According to MS-B86bl, Co5TaTi4 (#123) has a total magnetic moment per atom of 0.44 Bohr magnetons per atom.
According to WC, BaCoF6 (R-3m) has a total magnetic moment per atom of 0.12 Bohr magnetons per atom.
At the LDA level, MnWB4 (Immm) shows a total magnetic moment per atom of 0.33 Bohr magnetons per atom.
At the r2SCAN level, Fe2Pt5Pd (#139) (remark: not the ground state) shows a total magnetic moment per atom of 1.18 Bohr magnetons per atom.
According to r2SCAN, Sr2FeO2F2 (I4/mmm) (-3.6% uniaxial strain along [110]) has a total magnetic moment per atom of 0.53 Bohr magnetons per atom.
At the SCAN level, FeLaBa2O6 (#225) (remark: not the ground state) shows a total magnetic moment per atom of 0.30 Bohr magnetons per atom.
Experiment gives MnSi (P213) a saturation moment per atom of 0.2 μB (magnetization measurement). At the r2SCAN level, B20 MnSi (P213) shows a total magnetic moment per atom of 1.01 Bohr magnetons per atom.
At the HSE06 level, CsNdSe2 (R-3m) (on the lattice of CsNdS2) shows a total magnetic moment per atom of 0.75 Bohr magnetons per atom.
According to TPSSh, CoK2F2Br2 (#12) (+2% isotropic strain within the (001) plane) has a total magnetic moment per atom of 0.43 Bohr magnetons per atom.
At the HSE06 level, V3Ge2Sn (#156) (remark: doubtful) shows a total magnetic moment per atom of 0.24 Bohr magnetons per atom.
At the PBEsol+SOC level, RhRb4O4 (#12) shows a total magnetic moment per atom of 0.33 Bohr magnetons per atom.
According to HSE06, ScGd3C (#221) has a total magnetic moment per atom of 4.68 Bohr magnetons per atom.